Compound, Space group, Case, Theory, Remark, Result
OH-terminated amorphous SiO₂ (4.1 OH nm⁻²), -, "band of the umbrella of CH3 bonded to N (2 modes per cell) at the reacting site after the step O-H* + SiMe3(NMe2) → O-SiMe2(NMe2)* + CH4, computational cell 1.5 nm² in area", GGA-PBEsol, "not checked against measurements; one small patch, and a learned potential made the glass; the product may have lower forms; rough, from few k-points", IR band intensity per simulation cell (sum over both field directions parallel to the surface) 13 km/mol
low-density non-crystalline InGaZnO₄ (mass density 5.24 g/cm³), -, "In atom (bonded to 5 O; 2.75 Å from the defect) at an O vacancy holding two H (charge 0; as two H on metals; the missing O was bonded to 2 In and 2 Zn; nearest metals In at 1.9 Å, In at 2.2 Å, Zn at 2.3 Å, Zn at 2.3 Å and Ga at 3.4 Å)", HSE06 on r2SCAN geometries, "such values missed their lab check, which had only other elements; a learned potential made the glass", ¹¹⁵In quadrupolar coupling constant C_Q 273 MHz
nonpolar orthorhombic Pbcn polymorph of HfO₂ at an Te cation fraction of 3.12%, -, "fully relaxed, single Hf₃₁TeO₆₄ SQS", GGA-PBEsol, not checked against measurements, relative energy (polar Pca2_1 phase = 0) 63.9 meV per formula unit
Ti at the coincidence interface of Mo(110) with N-terminated wurtzite AlN(000-1), -, "one solute atom per 0.84 nm², matched at 6:5 surface cells, rotated by 19.5°, AlN strained by 1.4% and -0.6%", GGA-PBEsol, "the same calculation in r2SCAN missed its lab check; an idealized interface, with no sites tried inside the AlN", "change in ideal work of separation per segregant atom, Rice-Wang thermodynamic model, segregant on the Mo fracture surface (negative if embrittling) 0.49 eV"
CH₃CCHC(CH₂)O* → CH₃CCHCCH₂* + O* on Al/Co-terminated CoAl(110), -, -, rev-vdW-DF2, this method missed its lab check, "ETS − EIS, with the adsorbed reactant as initial state 0.54 eV"
aluminium, "Fm-3m, cubic", "uniaxial tension along [111] superimposed on a constant hydrostatic pressure of 8 GPa, other stress components relaxed, stress and strain relative to the hydrostatic state", GGA-PBEsol, past the first instability in r2SCAN, tensile stress (true) at 35% extension 19.7 GPa; tensile stress (true) at 37.5% extension 19.7 GPa; tensile stress (true) at 40% extension 19.7 GPa; tensile stress (true) at 42.5% extension 19.6 GPa; tensile stress (true) at 45% extension 19.4 GPa; tensile stress (true) at 47.5% extension 19.2 GPa
gas-phase abstraction pathway from MoBr₄ + H to MoBr₃ + HBr, -, -, r2SCAN-D4//ωB97X-D3(BJ), the same calculation in ωB97M-V missed its lab check on transition metals' reaction enthalpies, heat of reaction ΔH at 298 K -64.6 kJ mol⁻¹
gas-phase reaction Cd(OH) → Cd + OH, -, -, a collision-limit estimate on ωB97M-V//PBE0-D3(BJ), not checked against measurements, upper bound on log10(k∞/s⁻¹) at 200 °C -1.0; upper bound on log10(k∞/s⁻¹) at 300 °C 1.7; upper bound on log10(k∞/s⁻¹) at 400 °C 3.6